Formula  System  Functional  Remark  Result
bare Ru(0001) versus amorphous SiO2 with 4.1 OH per nm²  initial uptake of (ethylcyclopentadienyl)(pyrrolyl)ruthenium after the inhibitor acetylacetone (enol) (100 Pa; a layer with a one-molecule gap in each cell wherever it stays), precursor at 10 Pa  transition-state theory on optB88-vdW//r2SCAN+rVV10 (no better than guessing on published processes)  r2SCAN+rVV10 missed its lab check on sticking probabilities; first steps on ideal surfaces, not a film's selectivity; one patch of a glass that a learned potential made; the limits are for a further step that takes 1 s or no time; the slab has a lower form; this approach missed its lab check on selectivity; uptake on Ru(0001) is rough; uptake on SiO2 is rough  lower bound on log10 of the ratio of uptake rates, Ru(0001) to SiO<sub>2</sub>, at 250 °C -1.4; lower bound on log10 of the ratio of uptake rates, Ru(0001) to SiO<sub>2</sub>, at 350 °C -1.8; upper end of the range of log10(rate on Ru(0001) / rate on SiO<sub>2</sub>) for uptake at 250 °C 2.4; upper end of the range of log10(rate on Ru(0001) / rate on SiO<sub>2</sub>) for uptake at 350 °C 2.1
a-SiCN:H with 21 at.% H (modeled as Si<sub>46</sub>N<sub>32</sub>C<sub>26</sub>H<sub>28</sub>)  reaction Si-C + H2O → Si-OH + H-C of one molecule with one Si-C bond, at one 1.91 Å bond picked for a low product, with the attacked Si bonded to 2 N and 2 C, and the leaving C to 1 H and 3 Si at angles of 84°, 114° and 122° to the bond, before the molecule comes  r2SCAN+rVV10  the glass is a bond-switching model  net atomic charge on the attacked Si (Bader) 2.94 e; Bader charge on the leaving C atom -2.09 e
free-standing (111) slab of nonpolar orthorhombic (Pbcn) HfO<sub>2</sub> with 8 cation layers  indexed on a 4.9 × 5.7 × 5.2 Å cell, bare  r2SCAN on r2SCAN+rVV10 geometries  not checked against measurements  surface formation energy (mean of both faces) 1.49 J m-2; energy measured from that of the bulk P21/c monoclinic structure 371.8 meV per cation; energy of the uncleaved crystal above the bulk monoclinic phase (space group P21/c) 92.7 meV per cation; magnitude of the vacuum-level step across the film 0.00 eV
polar orthorhombic (Pca21) Hf0.5Zr0.5O2  (101) film at 0% biaxial strain, one quasi-random Hf16Zr16O64 cell  r²SCAN  not checked against measurements  one third of the trace of the static dielectric tensor at fixed strain 23.6; static dielectric constant perpendicular to the film plane at constant strain 22.6; ε<sub>∞</sub> (mean) 4.88; low-frequency dielectric constant along [100], the long axis, at constant strain 20.5; constant-strain static dielectric constant, b-axis component 25.8; clamped static relative permittivity along the polar axis c 24.5
SnO2 (P42/mnm) with P on 6.25% of the Sn sites (1.7×10²¹ cm⁻³)  periodic array of neutral dopants, at the undoped r2SCAN lattice, no spin-orbit coupling  HSE06 on r2SCAN geometries  this method missed its lab check  calculated bandgap shift upon doping, measured between the host-like band edges -0.621 eV
bare W(110)  isopropoxodimethylaluminium adsorbed on a full inhibitor layer of aniline (bound by aniline → C6H6N* + ½ H2; 2.0 per nm²), 1.48 nm² cell  rev-vdW-DF2//r2SCAN+rVV10  not checked against measurements  E<sub>ads</sub> of the molecule (negative = bound) -1.40 eV
unsupported 5-cation-layer (111) slab cleaved from ferroelectric o-Hf<sub>0.5</sub>Zr<sub>0.5</sub>O<sub>2</sub> (Pca21)  polar axis c, Hf and Zr in alternate planes, with 2 × (OH⁻ added on the positive face and H⁺ added on the negative face) per 45 Å² cell  PBEsol on r2SCAN+rVV10 geometries  not checked against measurements  energy of the uncleaved crystal above the bulk monoclinic phase (space group P21/c) 55.2 meV per cation
amorphous In-Ga-Zn-O (In:Ga:Zn = 4:2:3)  H atom (neighbours Zn at 1.72 Å (which has 4 O), In at 2.38 Å (5 O); nearest O at 2.33 and 2.63 Å) with the most spin in its sphere at interstitial H (charge 0; as H on metal; nearest metals Zn at 1.7 Å, In at 2.4 Å, Zn at 3.0 Å, In at 3.2 Å and Zn at 3.2 Å)  HSE06 on r2SCAN geometries  a learned potential made the glass; the structure isn't a minimum in HSE06; this form is never the stable one in HSE06  ¹H isotropic hyperfine coupling constant 940 MHz; principal ¹H hyperfine coupling constant of least magnitude 938 MHz; principal value of A(¹H) with the second-largest magnitude 940 MHz; principal value of A(¹H) with the largest magnitude 943 MHz